DFT results

Sc3AlAs4S16 (#82) by HSE -> volume per atom 27 Å³/atom
LiZrPdAl (#216), Na substituting for Li (NaLi), 1 out of 8 by HSE -> theoretical largest E_g near the Fermi energy 1.061 eV, theoretical occupied-unoccupied gap 1.061 eV
MgSc4Ag5 (P4/mmm), (101) surface, 9.8 Å film by HSEsol -> vacuum work function 3.6 eV
SrRuNiO6 (#149), (11-20) surface plane, 7.5 Å thick film by GGA-PBEsol -> VBM depth below vacuum 6.1 eV
MgPd2Ag6 (#12), (001) surface plane, 6.0 Å thick film by r²SCAN -> theoretical band gap 0.0 eV
Sc2BiSbTe6 (#6), freestanding sheet, 2-layer stack by LDA (remark: doubtful) -> VBM depth below vacuum 3.9 eV
MgGa2Se2Te2 (#1) by GGA-PBEsol -> volume per atom 28 Å³/atom
La3PAs2 (#71), (001) surface plane, 19.3 Å thick film by r²SCAN -> theoretical band gap 0.0 eV
CrPS3Te, Co substituting for Cr (CoCr) in a sheet, 1 out of 6 by HSE -> electron affinity χ 4.6 eV
Cs2PdTeO6 (#164), (11-20) surface plane, 9.6 Å thick film by HSE12s -> theoretical lowest direct bandgap 3.638 eV
GeC (#136) by GFN1-xTB (tight binding) -> second-order elastic constant C33 326.4 GPa, second-order elastic constant C44 89.45 GPa, ν_H 0.255, empirical Vickers hardness estimate 13.47 GPa, v_L (polycrystal) 7.112 km/s, transverse acoustic velocity v_T in polycrystalline form 4.081 km/s
Hf5Zr2C3N4 (#8), Sn substituting for Zr (SnZr) (next to 3 C and 3 N), 1 out of 6 by r²SCAN -> electronic DOS in a window of about ±0.4 eV centered on the Fermi energy 0.240 states/eV per atom
SrYAgSe3 (#12), neutral Ar interstitial (Ar_i), 36-site supercell, all Δμ = 0 relative to the elemental phases by HSE -> formation enthalpy 2.3 eV
MnNi4Ge (C2/m), (100) surface, 7.5 Å film by PET-OMat-S (machine-learned potential) -> γ_surf 2.2 J m-2
LaRh4Sn6 (#121), In substituting for Sn (InSn) (site 1 of 2), 1 out of 18 by r²SCAN -> electronic DOS in a window of about ±0.4 eV centered on the Fermi energy 0.371 states/eV per atom
Ca2Fe2Ge2N (#12), C substituting for N (CN), 1 out of 4 by SevenNet-0 (machine-learned potential) -> substitution energy 1.3 eV
Pt3GaO8 (#166), Hg substituting for Ga (HgGa), 1 out of 4 by rVV10 -> electronic DOS in a window of about ±0.4 eV centered on the Fermi energy 0.592 states/eV per atom
ZnMoO4 (P2/c), (001) surface, 7.3 Å film by MACE-MPA-0 (machine-learned potential) -> γ_surf 0.7 J m-2
La3TiPd12 (#123), Hf substituting for La (HfLa) (site 1 of 2), 1 out of 6 by r2SCAN+SOC -> substitution energy -0.2 eV
Zr3Ta3Al2C4 (#156), Sn substituting for Al (SnAl) (next to 6 Al, 3 Ta and 3 Zr), 1 out of 6 by optB88-vdW (remark: doubtful: it includes the strain energy of another functional's geometry) -> substitution energy -0.1 eV
CoPt2 (Cmcm), (001) surface, 9.5 Å film by SevenNet-l3i5 (machine-learned potential) -> γ_surf 2.1 J m-2
Ti7Bi (#139), Sc substituting for Ti (ScTi) (next to 4 Bi and 8 Ti), 1 out of 28 by SevenNet-0 (machine-learned potential) -> substitution energy -0.2 eV
TaW2MoN4 (P-6m2), (11-20) surface, 4.3 Å film by r²SCAN -> electronic DOS in a window of about ±0.2 eV centered on the Fermi energy 0.490 states/eV per atom
La2Ag2Al3 (#12), Si substituting for Al (SiAl) (5-fold site), 1 out of 12 by LDA -> electronic DOS in a window of about ±0.4 eV centered on the Fermi energy 0.608 states/eV per atom
Nb2Ir2GaSb (#122) by PBE0 -> second-order elastic constant C44 96.30 GPa, highest phonon frequency at q = 0 for the cell used in the calculation 265.6 1/cm, ν_H 0.312, v_L (polycrystal) 5.301 km/s, transverse acoustic velocity v_T in polycrystalline form 2.772 km/s, Debye temperature from elastic constants 347.7 K
In2Al3Ga3Te4S4 (#8) by r2SCAN+D3(BJ) -> volume per atom 27 Å³/atom
NiCO5 (#1), freestanding sheet, layer count 1 by r2SCAN+rVV10 (remark: doubtful: the run may have ended in a false, metastable or unconverged electronic or spin state) -> theoretical band gap 1.0 eV
CaNiRuGe2 (#119), (100) surface plane, 4.0 Å thick film by vdW-DF3-opt2 -> vacuum work function 4.5 eV
Ta2Nb5 (#166) by MACE-MPA-0 (machine-learned potential) -> bulk modulus B_0 172 GPa
Cs2KRhCl6 (#225) by SG4 -> average high-frequency dielectric constant 3.052, long-wavelength index of refraction (isotropic average) 1.747, optical birefringence (extraordinary minus ordinary) 0.000
NaCd2InS4 (I-42m), (100) surface, 15.1 Å film by HISS (remark: doubtful: it includes the strain energy of another functional's geometry) -> γ_surf 0.6 J m-2
TlInAl2Po4 (#97) by vdW-DF-cx -> enthalpy of formation -0.2 eV per atom